Simulation summary

compound; space group; case; method; vacuum work function [eV]; lab value
SrAg2Si2; I4/mmm; (101) surface; DFT (r2SCAN); 2.43; -
cubic Laves phase HfCo2; -; (100) surface plane; DFT (r2SCAN); 3.82; -
cubic Dy3PbB; Pm-3m; (210) surface plane; DFT (PBEsol); 3.32; -
Ru2AlGe; Fm-3m; (210) surface; DFT (r2SCAN); 4.54; -
monoclinic Nb2NiTe6; C2/m; (001) surface plane, treated as non-magnetic; r²SCAN+rVV10; 5.07; -
TiNbRu2; Fm-3m; (221) surface; DFT (PBEsol); 4.12; -
hexagonal SnGe; P63mc; (10-10) surface plane; DFT (r2SCAN); 4.30; -
orthorhombic Pd3Zn2; Cmmm; (100) surface plane; DFT (r2SCAN); 4.37; -
hexagonal CrTc2C2; P63/mmc; (10-11) surface plane, treated as non-magnetic; DFT (PBEsol); 4.92; -
rhombohedral BePtO3; R-3c; (11-23) surface plane; DFT (r2SCAN); 6.47; -
monoclinic Ni5Si3; C2/c; (30-1) surface plane, treated as non-magnetic; DFT (r2SCAN); 5.07; -
skutterudite Ge3Ir2Se3; -; (10-11) surface plane; DFT (r2SCAN); 4.76; -
rhombohedral Ti2CO; R-3m; (10-14) surface plane; DFT (r2SCAN); 2.71; -
RuPdAl2; P4/mmm; (111) surface; DFT (r2SCAN); 4.81; -
hexagonal Sc2SiBSe; P-6m2; (11-22) surface plane; DFT (r2SCAN); 3.53; -
orthorhombic Ni4Bi3; Cmcm; (100) surface plane, treated as non-magnetic; r²SCAN+rVV10; 4.33; -
Sr4Re6O19; I23; (100) surface; DFT (r2SCAN); 4.19; -
orthorhombic LiMnIr6; Pmmm; (101) surface plane; DFT (r2SCAN); 4.78; -
cubic NbNi; Fd-3m; (100) surface plane, treated as non-magnetic; DFT (r2SCAN); 4.47; -
Pd5Au2O8; C2/m; (42-1) surface; DFT (r2SCAN); 5.81; -
tetragonal Sc5SiS4; I4/m; (001) surface plane; DFT (r2SCAN); 3.06; -
tetragonal Mg2AuGa8; P4/mmm; (101) surface plane; DFT (r2SCAN); 4.04; -
hexagonal LiCd2; P6222; (0001) surface plane; DFT (r2SCAN); 3.93; -
Si-III; -; (111) surface plane; DFT (r2SCAN); 4.75; Si (phase not stated): work function = 4.85 eV (single crystal, (111) face, cleaved surface, high-resistivity p-type, photoemission threshold)